First-principles data

SnPbTe$_{2}$ [Pmma], neutral lead-on-tellurium antisite (Pb$_\text{Te}$) (next to 4 Pb and 2 Sn), 32-atom cell, from the pure elements by DFT-PBEsol => formation enthalpy 1.52 eV
ordered Hf$_{2.5}$Ti$_{1.5}$Zn [Amm2] by PET-MAD-S 1.6 (machine-learned potential) => atomic volume 19.2 Å^3/atom
V2IrRh5 [Amm2] by DFT-PBEsol => shear sound speed (polycrystalline) 3.564 km s⁻¹, elastic-constant Debye temperature T$_{D}$ 498.8 K
SnGa$_{3}$Zn$_{4}$La$_{2}$ [P$\bar{4}$m2], neutral boron interstitial (B$_\text{i}$), 30-atom cell, from the pure elements by DFT (LDA) (remark: doubtful: it includes the strain energy of another functional's geometry) => formation enthalpy 2.56 eV
Ni$_{3}$PdGeSi$_{3}$ [R3], neutral palladium-on-nickel antisite (Pd$_\text{Ni}$), 32-atom cell by r²SCAN-L (remark: doubtful: the average over energy may be far from the value at the Fermi level itself, and can even change the other way) => electronic DOS in a window of about ±0.4 eV centered on the Fermi energy 0.393 states/eV per atom
GaRhV$_{2}$ [I4/mmm] by DFT-PBEsol => softest optical mode frequency at q = 0 (negative if unstable) 154.8 cm-1
Al$_{2}$W$_{3}$Zr$_{3}$C$_{4}$ [P3m1], tantalum at the zirconium position (Ta$_\text{Zr}$) (site 2 of 3), 1 in 12 by DFT-r2SCAN => electronic DOS in a window of about ±0.4 eV centered on the Fermi energy 0.396 states/eV per atom
IrSr$_{2}$, (110) slab, about 8 Å thick, with Co for the outermost Ir by rev-vdW-DF2 => magnetic moment per atom 0.26 Bohr magnetons per atom
PdRb$_{2}$F$_{3}$Cl [Amm2] by DD-r²SCANH (remark: doubtful) => calculated largest spacing between adjacent energy levels near the Fermi level 6.354 eV
ZrIr5P [P4/mmm] by DFT-PBEsol => electronic DOS in a window of about ±0.4 eV centered on the Fermi energy 0.595 states/eV per atom
Rb2NbCl6 [Fm-3m], (111) surface, 5.7 Å film by DFT-PBEsol => specific surface energy 0.07 J m⁻²
Zn$_{2}$MgSSe$_{2}$ [I$\bar{4}$m2], neutral selenium vacancy (V$_\text{Se}$), 54-atom cell, from the pure elements by DFT-r2SCAN => formation enthalpy 4.19 eV